slab model of the orthorhombic Pca21 Hf0.5Zr0.5O2 (111) surface (free-standing, 6 cation layers), P along c, Hf and Zr in alternate planes, 1×2 periodicity, 2 OH⁻ on the positive polar surface and 2 H⁺ on the negative polar surface, doping 2 Y_Hf and 1 V_O per 91 Å², dopant sites in the top cation layer of the negative polar surface; r2SCAN+rVV10 (remark: not checked against measurements; includes a lasting rearrangement of the host); mean effective coordination number of Y 6.35; mean bond length of Y 2.319 Å; mean Bader charge of Y 2.26 e; shortest distance from Y to Y 3.95 Å; shortest distance from Y to O vacancy 4.19 Å; mean change in the bond vectors far from the dopants 0.00 Å
slab model of the orthorhombic Pca21 ZrO2 (111) surface (free-standing, 6 cation layers), polarization along c, 1 OH⁻ added on the face P points toward and 1 H⁺ on the face it points away from, 2 Y replacing Zr with 1 O vacancy per 46 Å² cell, dopants in the first cation layer of the face P points away from; r2SCAN+rVV10 (remark: not checked against measurements; includes a lasting rearrangement of the host); mean effective coordination number of Y 5.9; mean bond length of Y 2.282 Å; mean Bader charge of Y 2.25 e; shortest distance from Y to Y 3.59 Å; shortest distance from Y to O vacancy 2.05 Å; mean change in the bond vectors far from the dopants 0.00 Å